DFT results

Crystal; Space group; Case; Theory; Result
PdNb2S6; -; sheet, +2% biaxial strain in its plane; GGA-PBE; vacuum work function 5.70 eV
ZrTiNb2N4; R3m; -2% biaxial strain in the (0001) plane; r²SCAN; mean atomic volume 10.5 Å3/atom
GeSi₄Sn; Imm2, no. 44; -; PBE0; theoretical energy gap 1.51 eV
AlAsInP; R3m, no. 160; -; GGA-PBEsol; "a-axis lattice constant 4.087 angstrom; unit-cell parameter c 19.96 angstrom; crystallographic density D_x 4.273 g/cm3; avg. NN distance r_NN 2.430 angstrom"